Calculated properties

## zinc-blende SiC, Li dopant on a Si site, charge -1, 2 unpaired electrons, no free-carrier scattering, 1e20 defects/cm³, 300 K, relaxation-time approximation
HSE06 (partly with r2SCAN force constants) + T-matrix and Boltzmann transport results
remark: the same calculation in r2SCAN missed its lab check on dopants that give free carriers; the defect's scattering is probably a little low; leaves out scattering by the defect's spin or reorientation; may not be converged in the phonon mesh; rough, as its electronic state depends on the k-points
frequency at which the cumulative κL reaches 50% of its total: 2.8 THz
phonon mean free path ℓ at which the normalised accumulated κ is 50%: 1100 nm